{"formula": "[Ti(C6H5O7)(OH)2(H2O)]⁻ anion in water", "case": "distorted octahedral, singlet, ligand bound by 1 alcohol O and 2 carboxyl O, protonated at carboxyl O; ligand, in any protonation state: citrate", "xc": "B3LYP-D4/C-PCM with no outer waters", "bond length from Ti to the ligand's alcohol O [Å]": 1.854, "d_min(Ti–O_carboxyl) [Å]": 2.038, "longest Ti–O(carboxyl) bond length [Å]": 2.174, "shortest Ti–OH bond length [Å]": 1.833, "longest Ti–OH bond [Å]": 1.856, "r(Ti–O_water) [Å]": 2.156}